Computed values

GGA-PBE run on HfZrTi2O8 (space group Pmmm, #47), +2% biaxial strain in the (001) plane finished: d_max from O to its first coordination shell = 2.173 Å, relative change in the (001) interplanar spacing = -0.750 %
GGA-PBEsol run on HfZr2TiO8 (space group P2), at 6 GPa finished: d_max from O to its first coordination shell = 2.138 Å, ΔV/V = -3.045 %